DFT results

the reaction SiH3* → SiH2* + H* on Mo/Si-terminated tetragonal MoSi2(110) / optB88-vdW//rev-vdW-DF2 (remark: not checked against measurements) / reaction energy (each species adsorbed separately): -0.21 eV
the gas-phase dissociative ionization e⁻ + IrO2(OH)2 → IrO2(OH) + OH⁺ + 2 e⁻ / CCSD(T)//ωB97X-D3(BJ) (remark: not checked against measurements; some of this molecule's thresholds have a large triples correction) / thermochemical threshold energy at 0 K: 14.38 eV
a-Al2O3 with a surface OH coverage of 7.2 per nm², reaction O-H* + RuCpEt(CO)2 → O-RuEt(CO)2* + CpH (RuCpEt(CO)2 = dicarbonyl(cyclopentadienyl)(ethyl)ruthenium), supercell area 1.11 nm², p_gas = 10 Pa / transition-state theory on optB88-vdW//r2SCAN+rVV10 (remark: r2SCAN+rVV10 missed its lab check on sticking probabilities; a higher saddle may lie on the way; one patch of a glass that a learned potential made; the slab has a lower form) / log10 of the reverse rate constant in s⁻¹ (250 °C): 8.8 / log10 of the reaction probability per collision (250 °C): -6.7
clean Mo(110) single-crystal surface, ordered monolayer of the phosphonic acid C4H11O3P (R-PO(OH)2 → RPO3H* + ½ H2, R = butyl), coverage 4.77 molecules nm⁻², 1 per surface cell / rev-vdW-DF2 (remark: this kind of calculation missed its lab check) / monolayer thickness (from the uncoated surface's top atom to the molecules', not counting H): 7.3 Å
corundum-type Ga2O3, point defect Ta_Ga, +2 charge state, excluding phonon scattering by free carriers, isotropic average / PBEsol (partly with r2SCAN force constants) + T-matrix and Boltzmann transport (remark: the same calculation in r2SCAN missed its lab check on dopants that give free carriers; the defect's scattering is probably a little low) / threshold defect concentration (lowering the lattice thermal conductivity at 300 K by 10%): 3.9e+19 cm⁻³ / threshold defect concentration (lowering the lattice thermal conductivity at 300 K by 50%): 7.6e+20 cm⁻³
MeSH adsorbed on Ru(0001), with a full layer of H in fcc hollows, 0.99 intact molecules per nm² / r2SCAN+rVV10 / net Bader charge on the adsorbate: 0.16 e / work function change on adsorption: -0.89 eV
a-InGaZnO4 model prepared by cooling at 3 K/ps, O atom (bonded to 1 In, 1 Ga and 1 Zn at 1.86 to 2.09 Å), quenched sample no. 1, free of defects / HSE06 on r2SCAN geometries (remark: such values missed their lab check; a learned potential made the glass) / quadrupole coupling C_Q of ¹⁷O: 5.15 MHz
splitting of chemisorbed CH3CH(O)CHN(CH2)CH2 into adsorbed CH3CHCHN(CH2)CH2 and an oxygen adatom on Si-terminated NiSi2(111) / harmonic transition-state theory on optB88-vdW//rev-vdW-DF2 (remark: the same calculation in rev-vdW-DF2 missed its lab check on barriers) / log10 of the forward rate constant in s⁻¹ (200 °C): 3.0 / log10 of the forward rate constant in s⁻¹ (300 °C): 4.9 / log10 of the forward rate constant in s⁻¹ (400 °C): 6.2
TaN (P-6m2, #187), unsupported 1.78-nm-thick nanosheet with (10-10) faces, made, thickness: 14 atomic layers, surfaces: nonequivalent, top termination: Ta / r2SCAN / relaxed interlayer spacing (layers 1 and 2 from the top): 0.869 Å / relaxed interlayer spacing (layers 2 and 3 from the top): 1.672 Å / relaxed interlayer spacing (layers 3 and 4 from the top): 0.856 Å
O_i in W(001)/o-Hf0.5Zr0.5O2/W(001), located in the electrode at a distance of 2.9 Å from interface #1, areal concentration 7.5×10¹³ cm⁻² / PBEsol (remark: one site in one model; not checked against measurements) / formation energy at the electrode's Fermi level (against O2 molecules): -0.59 eV
a-Ta2O5 with a surface OH coverage of 4.7 per nm², reaction Ru(tmm)(CO)3 → Ru(tmm)(CO)2* + CO (Ru(tmm)(CO)3 = tricarbonyl(trimethylenemethane)ruthenium) at a full inhibitor layer of acetic acid (bound by AcOH + OH* → C2H3O2* + H2O; 3.9 per nm²), cell footprint 1.27 nm² / r2SCAN+rVV10 (remark: not checked against measurements; one patch of a glass that a learned potential made; the reference layer relaxed to a lower form; the slab has a lower form) / reaction energy (from the separated reactants to the adsorbed products): 0.48 eV
BN (P63/mmc, #194), (0001) cleavage, layered hexagonal, atomic plane spacing d = 3.26 Å at the cleavage plane, both surfaces BN-terminated / r2SCAN+rVV10 / rigid separation energy (at a rigid opening of 1.05 Å): 0.197 J/m² / rigid separation energy (at a rigid opening of 1.4 Å): 0.250 J/m² / rigid separation energy (at a rigid opening of 1.9 Å): 0.301 J/m² / rigid separation energy (at a rigid opening of 2.6 Å): 0.341 J/m² / rigid separation energy (at a rigid opening of 3.6 Å): 0.370 J/m² / rigid separation energy (rigidly separated, far apart): 0.408 J/m²
reaction Si2H6* + I* → SiH3SiH2* + HI* on Si-terminated ZrSi2(021) (axes c < a < b) / harmonic transition-state theory on RPBE//rev-vdW-DF2 (remark: a pose with a barely broken bond is lower; the path may rise further; only an estimate, as no saddle converged) / log10 of the forward rate constant in s⁻¹ (200 °C, per site at unit coverages): 2.8 / log10 of the forward rate constant in s⁻¹ (300 °C, per site at unit coverages): 4.5 / log10 of the forward rate constant in s⁻¹ (400 °C, per site at unit coverages): 5.6
4H-SiC, F_i-N_C, 4H phase, q = 0, C lattice site with 4 C–Si distances of 1.89 Å / r2SCAN / Bader charge of Si (mean over 2 atoms 3.6 Å from the defect's centre): 2.71 e / Bader charge of C (one atom 3.8 Å from the defect's centre): -2.74 e / Bader charge of Si (mean over 2 atoms 4.1 Å from the defect's centre): 2.75 e
pristine CoSi2(111) terminated by a complete Si–Co–Si triple layer, surface Co atom (bonded to H and 7 Si; 0.5 Å below the adsorbate-free surface's top heavy atom) beside reacted HI (split into I (on Co and Si) and H (on Co)), surface coverage 0.91 nm⁻² / r2SCAN ΔSCF on r2SCAN+rVV10 geometries (remark: its lab check passed, but had no case like this; its calibration, in a metal, may not carry over; other products may be lower) / core-level Co 2p3/2 binding energy (from the Fermi level, calibrated to one measured line): 778.51 eV
diamond cubic Si (Fd-3m, #227), V_Si-N_Si, charge 0, spin 1/2, about Cs symmetry, nucleus: Si with 3 Si at 2.36 to 2.48 Å, 3.65 Å from the atom with the most spin, mean of 2 alike / r2SCAN on HSE06 geometries / net spin on the atom (in its Voronoi cell): 0.029 electrons
the CsCl-type NiAl(110) / about 10 Å of melt-quenched Ti3SiN4 / CsCl-type NiAl(110) junction, the lowest in energy of 3 small samples, listed from the bottom up, close-packed rows parallel / r2SCAN + Landauer transport (remark: this method missed its lab check on sharp joins of pure metals; a learned potential made the glass; it has moments that may be an artifact) / specific resistance of one spin channel alone (spin up): 10.9 fΩ m² / specific resistance of one spin channel alone (spin down): 11.3 fΩ m²
m-HfO2 (space group P21/c) with substitutional Y at 3.12% and Sc at 3.12% of cation sites plus charge-compensating vacancies at 1.56% of O sites, fully relaxed Hf30YScO63 supercell, one special quasi-random structure / r2SCAN (remark: not checked against measurements) / shortest edge of the pseudocubic cell: 5.130 Å / middle edge of the pseudocubic cell: 5.188 Å / longest edge of the pseudocubic cell: 5.297 Å
short-circuited NbN(111)/Al0.67Sc0.33N(0001)/NbN(111) capacitor with a wurtzite film and Nb-terminated electrodes, 8 cation layers thick, ordered alloy with minority cations in zigzag chains, rock-salt NbN strained to match the film, abrupt interfaces, single domain / r2SCAN+rVV10 (remark: not checked against measurements) / mean out-of-plane polar cation-anion offset in the bulk: 0.50 Å
MgO (Fm-3m, #225), point defect Sb_Mg, q = +3, without phonon-carrier scattering / PBEsol (partly with r2SCAN force constants) + T-matrix and Boltzmann transport (remark: the same calculation in r2SCAN missed its lab check on dopants that give free carriers; the defect's scattering is probably a little low) / threshold defect concentration (lowering the lattice thermal conductivity at 300 K by 10%): 1.8e+19 cm⁻³ / threshold defect concentration (lowering the lattice thermal conductivity at 300 K by 50%): 2.3e+20 cm⁻³
free pair of neutral titanium and arsenic atoms, lowest electronic state found, relative to the separated-atom limit / scalar-relativistic MP2 (remark: not checked against measurements) / interaction energy (1.3 Å apart): 27.77 eV / interaction energy (1.4 Å apart): 17.53 eV / interaction energy (1.5 Å apart): 10.71 eV / interaction energy (1.8 Å apart): 1.293 eV
clean (111) facet of Cu, reaction [C4H9S]* + HfCpCl3 → Cl* + [C4H9S]Hf(C5H5)Cl2 (HfCpCl3 = trichloro(cyclopentadienyl)hafnium) at a full inhibitor layer of butanethiol (bound by BuSH → C4H9S* + ½ H2; 6.1 per nm²), less one molecule per cell,, cell footprint 1.48 nm² / rev-vdW-DF2//r2SCAN+rVV10 (remark: not checked against measurements; from a constrained structure, not a true saddle; the top may be a constrained point on the way into the layer) / transition-state energy (relative to the separated reactants): 1.60 eV / activation barrier (from the adsorbed state): 2.10 eV
one Pt atom filling a single Mo vacancy 4.1 Å beneath the Si-terminated (110) facet of Mo3Si / RPBE on rescaled rev-vdW-DF2 geometries (remark: the same calculation in rev-vdW-DF2 missed its lab check on pure metals) / substitution energy (Pt taken from solid Pt, Mo returned to solid Mo): 1.06 eV
gas-phase reaction Rh(allyl)(CO)3 → Rh(allyl)(CO)2 + CO / PBE0-D3(BJ) (remark: not checked against measurements) / bond dissociation enthalpy at 298 K: 49.2 kJ/mol / reaction entropy at 298 K and 1 bar: 146 J/(mol K)
polar orthorhombic Hf0.5Zr0.5O2 (space group 29) with cation-site Y at 6.25% and compensating O vacancies on 1.56% of the O sublattice, ε = +2% (biaxial), (001) film, Hf15Zr15Y2O63 SQS supercell, uniform P reversal, spacer and polar layers trading places / HSE06 on r2SCAN+rVV10 geometries / theoretical band gap (at the transition state): 4.92 eV
AlMeCl2 adsorbed on bare Rh(111), 1.01 intact molecules per nm² / r2SCAN+rVV10 (remark: this method missed its lab check; counts from the monomer, though the vapour can be largely dimers) / adsorption energy (negative if bound): -2.42 eV
polar orthorhombic (Pca21) Hf0.5Zr0.5O2 with S on 3.12% of the anion sites, zero stress, single Hf16Zr16O62S2 SQS, single domain, axis 1 ∥ long axis, axis 3 ∥ P (fluorite reference) / HSE06 (remark: not checked against measurements) / piezoelectric constant e33: -1.42 C/m² / piezoelectric constant e31: -1.73 C/m² / piezoelectric constant e32: -1.64 C/m² / piezoelectric constant e15: -0.28 C/m² / piezoelectric constant e24: 0.62 C/m²
c-In2O3, H_i-F_i, charge +1, spin 1/2, about C1 symmetry, nucleus: In with 6 O at 2.10 to 2.22 Å, 2.22 Å from the atom with the most spin / PBEsol on HSE06 geometries (remark: the defect's images may have set the spin's place; the isotropic part lacks core polarization) / isotropic ¹¹⁵In hyperfine coupling a: -144 MHz / axial ¹¹⁵In hyperfine coupling b (A∥ = a + 2b): 4.35 MHz
a-In-Ga-O (cation ratio In:Ga = 1:2), In atom (with a share of the trapped electrons; neighbours O at 2.11, 2.14 and 2.20 Å; nearest metal Ga at 2.69 Å; 3.51 Å from the defect) at interstitial H (charge -1; as a hydroxyl; nearest metals Ga at 2.5 Å, In at 2.6 Å, Ga at 2.6 Å, In at 2.8 Å and Ga at 2.9 Å) / r2SCAN (remark: such values missed their lab check, which had only other elements; a learned potential made the glass; metals trap two of the electrons, and in HSE06 such forms are almost never as stable as charge +1; includes a lasting rearrangement of the glass) / quadrupole coupling C_Q of ¹¹⁵In: -332 MHz / field-gradient asymmetry η: 0.41
tetragonal polymorph of Hf0.5Zr0.5O2 (P42/nmc) with 6.25% of its cation sites taken by In and 6.25% by Ta, fully relaxed Hf14Zr14In2Ta2O64 supercell, one special quasi-random structure / r2SCAN+rVV10 (remark: this method missed its lab check) / energy relative to the polar Pca21 phase: 52.9 meV per formula unit
a-Ga-Zn-O (cation ratio Ga:Zn = 5:1), Zn atom (bonded to 5 O at 1.93 to 2.47 Å), quenched sample no. 1, free of defects / r2SCAN (remark: such values missed their lab check; a learned potential made the glass) / quadrupole coupling C_Q of ⁶⁷Zn: 16.9 MHz / field-gradient asymmetry η: 0.47
gas-phase dissociation n-Si4H10 → Si2H5 + Si2H5, parent molecule: tetrasilane / PBE0-D3(BJ)//ωB97X-D3(BJ) (remark: not checked against measurements) / bond dissociation energy at 0 K: 3.08 eV